TlLaMo₂O₈ in I4̄ | HSE | E_f: -2.24 eV per atom